bare TiN(100), bis(acetylacetonato)dicarbonylruthenium adsorbed on a full inhibitor layer of butanethiol (bound by BuSH → C4H9S* + ½ H2; 5.6 per nm²), less one molecule per cell,, 1.78 nm² cell by r2SCAN+rVV10 (remark: its electronic state is in doubt; the reference layer relaxed to a lower form) → shortest distance from the molecule's C to an inhibitor's H 2.60 Å, height of the precursor's Ru above the undisturbed layer's top heavy atom 2.8 Å, net Bader charge of the adsorbed molecule -0.01 e
a-Si₃N₄ surface bearing 4.3 NH₂ groups and 4.3 NH groups per nm², (cyclopentadienyl)tris(dimethylamido)hafnium adsorbed on a full inhibitor layer of octylphosphonic acid (bound by OctPO3H2 + NH2* → PC8H18O3* + NH3; 4.3 per nm²), less one molecule per cell,, 1.16 nm² periodic slab model by r2SCAN+rVV10 (remark: not checked against measurements; one patch of a glass that a learned potential made; the reference layer relaxed to a lower form; the slab has a lower form) → molecular adsorption energy (negative if bound) -0.73 eV
Ru(0001) surface covered by disordered RuO₂ with 3.8 OH/nm² (Ru native-oxide model), reaction C2H3O2* → CH3* + CO2 at a full inhibitor layer of acetic acid (bound by AcOH + OH* → C2H3O2* + H2O; 3.8 per nm²), 1.57 nm² periodic slab model by r2SCAN+rVV10 (remark: this method missed its lab check on layers' densities and losses; one patch of a glass that a learned potential made) → reaction energy (to the adsorbed products) 1.39 eV, reaction energy (to the separated products) 2.10 eV, desorption energy of the gaseous product 0.71 eV
a-HfO₂ slab with 6.7 surface OH per nm², reaction Hf(NMe2)4 → HfC8H24N4(H)* (in which the surface's O-H bond parts, with what it took from the surface in brackets; Hf(NMe2)4 = tetrakis(dimethylamido)hafnium) at a full inhibitor layer of phenylphosphonic acid (bound by PhPO3H2 + OH* → PC6H5O3* + H* + H2O; 3.3 per nm²), less one molecule per cell,, surface cell area 1.19 nm², p = 10 Pa by transition-state theory on r2SCAN+rVV10 (remark: not checked against measurements; from a constrained structure, not a true saddle; one patch of a glass that a learned potential made; the top may be a constrained point on the way into the layer; with estimated vibrations) → log10 of the prefactor of the reaction from the adsorbed state in s⁻¹ (250 °C) 7.5, log10 of the rate constant of the reaction from the adsorbed state in s⁻¹ (250 °C) 3.3
a-Al₂O₃ slab with 7.2 surface OH per nm², reaction C8H17S* + H2 → OctSH + H* at a full inhibitor layer of 1-octanethiol (bound by OctSH + OH* → C8H17S* + H2O; 4.5 per nm²), surface cell area 1.11 nm², p = 10 Pa by transition-state theory on ωB97M-V//r2SCAN+rVV10 (remark: r2SCAN+rVV10 missed its lab check on layers' densities and losses; one patch of a glass that a learned potential made; the slab has a lower form) → Arrhenius activation energy of the reaction from the adsorbed state (250 °C) 1.67 eV, log10 of the rate constant of the reaction from the adsorbed state in s⁻¹ (250 °C) -4.6, log10 of the reverse rate constant in s⁻¹ (250 °C) 4.2, Arrhenius activation energy of desorption of the gaseous product (250 °C) 1.04 eV, log10 of the rate constant of desorption of the gaseous product in s⁻¹ (250 °C) 9.3, log10 of the reaction probability per collision (250 °C) -18.5
Ru (0001), bare, TaCl5 adsorbed on a full inhibitor layer of (dimethylamino)trimethylsilane (bound by SiMe3(NMe2) → SiC5H14N* + ½ H2; 1.9 per nm²), less one molecule per cell,, surface cell area 1.57 nm², p = 10 Pa by transition-state theory on r2SCAN+rVV10 (remark: not checked against measurements; with estimated vibrations) → log10 of the equilibrium fractional coverage by the intact molecule, ignoring reactions (400 °C) 0.0
bare Mo(110), AlCl3 adsorbed on a full inhibitor layer of (dimethylamino)trimethylsilane (bound by SiMe3(NMe2) → SiC5H14N* + ½ H2; 2.0 per nm²), 1.54 nm² cell by rev-vdW-DF2//r2SCAN+rVV10 (remark: not checked against measurements; the inhibitors move aside, over an unknown barrier) → molecular adsorption energy (negative if bound) -1.99 eV
model SiOCH: methylated a-SiO₂, 2.8 Si-CH₃ nm⁻², 1.4 OH nm⁻², reaction Ru(acac)2(CO)2 → Ru(acac)2(CO)* + CO (Ru(acac)2(CO)2 = bis(acetylacetonato)dicarbonylruthenium) at a full inhibitor layer of acetic acid (bound by AcOH + OH* → C2H3O2* + H2O; 0.7 per nm²), 1.45 nm² periodic slab model by optB88-vdW//r2SCAN+rVV10 (remark: not checked against measurements; crowded by its periodic images; one patch of a glass that a learned potential made; the slab may have a lower form) → activation barrier (from the adsorbed state) 2.18 eV
bare c-TaN(100) (distorted), reaction Ta(NMe2)5 → Ta(NMe2)4* + NMe2* (Ta(NMe2)5 = pentakis(dimethylamido)tantalum) at a full inhibitor layer of acetic acid (bound by AcOH → C2H3O2* + ½ H2; 5.2 per nm²), 1.54 nm² periodic slab model by r2SCAN+rVV10 (remark: not checked against measurements; from a constrained structure, not a true saddle; its electronic state is in doubt; the ideal slab's distortion is peculiar to this cell) → transition-state energy (relative to the separated reactants) 3.72 eV, activation barrier (from the adsorbed state) 4.32 eV, shift of the transition-state energy by the inhibitor (inhibited less uninhibited surface, each at its best site) 6.45 eV
bare Cu(111), reaction [C6H5N]H* + Cu(hfac)2 → [C6H5N]Cu(hfac)* + Hhfac (Cu(hfac)2 = bis(hexafluoroacetylacetonato)copper) at a full inhibitor layer of aniline (bound by aniline → C6H6N* + ½ H2; 5.4 per nm²), 1.48 nm² cell, gas at 10 Pa by transition-state theory on r2SCAN+rVV10 (remark: not checked against measurements; a lower path may exist; from a constrained structure, not a true saddle; with estimated vibrations) → log10 of the reaction probability per collision (250 °C) -51.7
W (110), bare, reaction Hf(NEtMe)4 → C12H31HfN4* + H* (by C-H scission; Hf(NEtMe)4 = tetrakis(ethylmethylamido)hafnium) at a full inhibitor layer of butanethiol (bound by BuSH → C4H9S* + ½ H2; 6.1 per nm²), less one molecule per cell,, 1.48 nm² periodic slab model by optB88-vdW//r2SCAN+rVV10 (remark: not checked against measurements; the reference layer relaxed to a lower form) → reaction energy (from the separated reactants to the adsorbed products) 1.12 eV
hydroxylated rutile SnO2(110), with 4.7 terminal OH and 4.7 bridging OH per nm², tetrakis(dimethylamido)hafnium adsorbed on a full inhibitor layer of (dimethylamino)trimethylsilane (bound by SiMe3(NMe2) + H* → SiC3H9* + C2H7N; 2.3 per nm²), less one molecule per cell,, 1.29 nm² cell by HSE06-D3(BJ)//r2SCAN+rVV10 (remark: not checked against measurements; sensitive to the slab's thickness) → molecular adsorption energy (negative if bound) -1.14 eV
Si₀.₅Ge₀.₅(100)-(2×1):H (1 H per dimer atom), reaction Ge-H* + MoCl5 → Ge-MoCl4* + HCl, 1.22 nm² periodic slab model by rev-vdW-DF2//r2SCAN+rVV10 (remark: not checked against measurements; one random arrangement of the alloy) → reaction energy (from the separated reactants to the adsorbed products) -0.59 eV, reaction energy (from the separated reactants to the separated products) -0.50 eV, desorption energy of the gaseous product 0.09 eV
Co (0001), bare, dicarbonyl(cyclopentadienyl)cobalt adsorbed, 0.84 nm² periodic slab model by transition-state theory on optB88-vdW//r2SCAN+rVV10 (remark: not checked against measurements) → Arrhenius activation energy of molecular desorption (250 °C) 2.41 eV, log10 of the rate constant of molecular desorption in s⁻¹ (150 °C) -9.9, log10 of the rate constant of molecular desorption in s⁻¹ (250 °C) -4.4, log10 of the rate constant of molecular desorption in s⁻¹ (350 °C) -0.7, log10 of the rate constant of molecular desorption in s⁻¹ (450 °C) 2.0
amorphous MoO₃, OH coverage 4.1 nm⁻² (native MoOx model), reaction O-H* + Ru(EtCp)2 → O-Ru(EtCp)* + EtCpH (Ru(EtCp)2 = bis(ethylcyclopentadienyl)ruthenium) at a full inhibitor layer of ethanol (bound by EtOH + OH* → C2H5O* + H2O; 3.4 per nm²), less one molecule per cell,, 1.46 nm² periodic slab model by optB88-vdW//r2SCAN+rVV10 (remark: not checked against measurements; a structure isn't fully relaxed; one patch of a glass that a learned potential made) → reaction energy (from the separated reactants to the separated products) 0.32 eV
H-passivated Si₀.₅Ge₀.₅(100)-(2×1) surface, one H on each dimer atom, against amorphous SiO₂ with an OH density of 4.1 per nm², initial uptake of tricarbonyl(trimethylenemethane)ruthenium with no inhibitor, 10 Pa precursor partial pressure by transition-state theory on r2SCAN+rVV10 (no better than guessing on published processes) (remark: this method missed its lab check on sticking probabilities; first steps on ideal surfaces, not a film's selectivity; one patch of a glass that a learned potential made; the limits are for a further step that takes 1 s or no time; the reference surface relaxed to a lower form; the slab has a lower form; this approach missed its lab check on selectivity; uptake on H-terminated SiGe is rough) → lower limit of log10 of the uptake rate on H-terminated SiGe over that on SiO2 (250 °C) -7.7, lower limit of log10 of the uptake rate on H-terminated SiGe over that on SiO2 (350 °C) -6.1, upper limit of log10 of the uptake rate on H-terminated SiGe over that on SiO2 (250 °C) -6.2, upper limit of log10 of the uptake rate on H-terminated SiGe over that on SiO2 (350 °C) -2.8